Calculated properties

Te2Se in C2, Bi substituting for Se, 1 in 8 by PET-OMAD-S+D3(BJ) (machine-learned potential) → substitution energy 0.14 eV
Al5P3Sb2 in I-4m2 by DFT-r2SCAN (remark: doubtful) → electron band mass 0.49 mₑ
GaLi4Ni5(110) slab in P4/m, 17.5 Å film by DFT-PBE → work function φ 3.39 eV
wurtzite AlN in P63mc, (10-10) surface, 8.1 Å film by HSE06@PBE → ionization potential (IP) 6.52 eV [expt.: AlN (P63mc): ionisation energy = 9.5 eV (air-exposed epitaxial film, unchanged after sputter and anneal, synchrotron ARUPS)]
Al2Ga2InP5 in Cm by WC → directionally averaged hole effective mass (harmonic mean) 0.257 mₑ
BiGeSbTe4 in P21/m by rev-vdW-DF2 → calculated lowest direct bandgap 0.381 eV [expt.: BiGeSbTe4 (trigonal, R-3m): band gap = 0.2 eV]
MnCoPd3Pt3 in P-4m2, Cu substituting for Pd (next to 4 Co, 4 Pd and 4 Pt), 8.33% Cu by DFT-PBEsol → density of states within about 0.4 eV of the Fermi energy 1.130 states/eV per atom, spin polarization around the Fermi energy -27.36 %, net spin magnetisation per cell 29.64 Bohr magnetons, maximum local spin moment 3.718 Bohr magnetons
Cu3Pt in Pm-3m, iridium replacing platinum, 1 in 8 by DFT-r2SCAN → density of states within about 0.4 eV of the Fermi energy 0.448 states/eV per atom
bcc Fe in Im-3m, (110) surface, 22.0 Å film by DFT (LDA) (remark: doubtful: it includes the strain energy of another functional's geometry) → specific surface energy 3.08 J m⁻² [expt.: Fe (Im-3m): mean surface energy = 2 J/m²]
Pb2SSe in R-3m, (11-20) surface, 4.3 Å film by DFT-PBEsol (remark: doubtful: it includes the strain energy of another functional's geometry) → specific surface energy 0.35 J m⁻²
orthorhombic NiGe in Pnma, (010) surface, 6.9 Å film by r2SCAN+rVV10 (remark: doubtful: it includes the strain energy of another functional's geometry) → specific surface energy 1.87 J m⁻²
Al2NP in Cm, under -2.25% of biaxial strain in the (10-10) plane (on the ordered crystal's own axes) by DFT-r2SCAN → calculated highest occupied to lowest unoccupied eigenvalue gap 0.018 eV
chalcopyrite GaLiTe2, cadmium replacing gallium, 1 in 10 by DFT (LDA) (remark: doubtful: it includes the strain energy of another functional's geometry) → substitution energy 0.90 eV
Se4SnV in C2/m, two-dimensional crystal, 2 layers by PBE+D3(BJ) → cleaving energy 0.46 J m⁻²
MgN4Si2Zn in P21, neutral silicon antisite on the nitrogen site (site 2 of 4), 32-atom cell, from the pure elements by DFT-PBEsol (remark: doubtful: it includes the strain energy of another functional's geometry) → E_form 6.01 eV
Se5Te in C2 by PET-MAD-S 1.6 (machine-learned potential) → θD^el 118.8 K
3R-MoSe2, two-dimensional crystal, 3 layers by DFT (LDA) (remark: doubtful) → electron affinity χ 4.39 eV
Cl5K4Na in R-3m by WC → atomic volume 29.0 Å³ per atom
InGaZnO4 in R3m, (11-20) surface, 6.7 Å film by PBE0+D4 → calculated Eg 3.74 eV [expt.: bulk InGaZnO4 (phase not stated): band gap = 3.4 eV]
trigonal Te in P3221, (10-11) surface, 8.4 Å film by DFT-PBEsol → work function φ 4.67 eV [expt.: Te (P3121): work function = 4.73 eV (approximate, photoelectric threshold)]
YInO3 in C2/m by SevenNet-0 (machine-learned potential) → G_VRH 26.53 GPa, polycrystalline Young's modulus (Hill) 73.90 GPa, highest Gamma-point phonon wavenumber of the calculated cell 595.1 cm^-1
MoW7 in C2/m, neutral molybdenum-site vacancy, 32-atom cell, Mo-rich by DFT-PBEsol → E_form 3.39 eV
Cu3Au-type InNi3(111) slab, 8.6 Å film by RPBE → work function φ 4.23 eV
InGa3AlPAs4 in Cm by DFT-PBEsol → electron band mass 0.05 mₑ
fluorite-type CoSi2 in Fm-3m, (111) surface, 15.3 Å film by DFT-PBE → density of states within about 0.2 eV of the Fermi energy 0.460 states/eV per atom
TiSe in P63/mmc by DFT (LDA) → density of states within about 0.2 eV of the Fermi energy 0.599 states/eV per atom
PbSiGe2 in Pmn21 by DFT-PBE → density of states within about 0.2 eV of the Fermi energy 0.119 states/eV per atom
GaPt6Sn in P4/mmm, arsenic replacing tin, 1 in 4 by DFT-PBE → cell parameter a 3.998 Å, unit cell dimension c 7.997 Å, avg. dopant–NN distance (12 neighbors) 2.836 Å, change in average atomic volume -0.236 %
hawleyite (CdS), (110) facet, 14.4 Å film by DFT (LDA) → electron affinity χ 4.48 eV [expt.: CdS (P63mc): electron affinity = 4.5 eV]
GeMoSi(110) slab in I4mm, 4.6 Å film by DFT-PBE → density of states within about 0.2 eV of the Fermi energy 0.728 states/eV per atom
ClTl in Fm-3m, neutral chlorine-site vacancy, 32-atom cell, Cl-rich by DFT-PBE → E_form 3.13 eV
B2Mo3(100) slab in P4/mbm, 12.1 Å film by DFT-PBE → density of states within about 0.2 eV of the Fermi energy 0.558 states/eV per atom